La2Pd4Al5 in Fmmm by r2SCAN -> unscreened plasma energy of free electrons 3.67 eV, least unscreened plasma energy over polarisations 2.84 eV, lowest plasmon 13.90 eV, plasmonic quality −ε1/ε2 at 633 nm 0.14, sunlight absorbed by an opaque piece 42 %, daylight through a 10 nm film 30 %
V3SbP6O24 in P1 by r2SCAN -> electrons per atom (filled shells, P 3p) 1.0, band centre from the valence band top (filled shells, P 3p) -6.74 eV, electrons per atom (filled shells, O 2p) 4.9, band centre from the valence band top (filled shells, O 2p) -4.48 eV
Sc3PdSi3 in C2/m by r2SCAN -> mean Bader basin volume (Sc) 11.6 Å³, mean Bader basin volume (Pd) 20.7 Å³, mean Bader basin volume (Si) 22.4 Å³
G-phase Ni16Cr6Si7 by r2SCAN -> formation energy -0.42 eV per atom
Ce4HfO10 in R-3m by r2SCAN shifted to the HSE06 gap -> refractive index at long wavelengths 2.36, electronic permittivity 5.59, refractive index at 589 nm 2.49, birefringence at long wavelengths 0.020, birefringence at 589 nm 0.031, Abbe number 14
Sr2MgMoO6 in C2/m by r2SCAN -> mean Bader charge (Sr) 1.64 e, mean Bader charge (Mg) 1.76 e, mean Bader charge (Mo) 2.87 e, mean Bader charge (O) -1.32 e
sodium lithium neptunium oxide Na2LiNpO4 in P2/m by r2SCAN -> magnetisation 0.23 T
intermetallic Sc2RhPtAl4 in Amm2 by r2SCAN -> mean Bader charge (Sc) 1.59 e, mean Bader charge (Rh) -3.77 e, mean Bader charge (Pt) -3.99 e, mean Bader charge (Al) 1.14 e
Sc5Hf in Amm2 by r2SCAN -> states at the Fermi level per eV per atom of its element (Sc 3d) 0.88, states at the Fermi level per eV per atom of its element (Hf 5d) 1.22
HgBa2TeO6 in C2/m by r2SCAN -> hole mass (at 8° from a) 0.95 m_e, hole mass (along b) 1.4 m_e, hole mass (at 8° from the normal to the ab plane) 1.6 m_e
yttrium carbide Y4C in P-3m1 by r2SCAN -> log moment slope with log volume 1.02, hydrostatic bulk modulus 47.0 GPa
BaOCNI in Pnma by r2SCAN + SOC -> valence spin splitting 0.00 meV, valence spin splitting coefficient α 0.00 eV Å, conduction spin splitting 0.00 meV, conduction spin splitting coefficient α 0.00 eV Å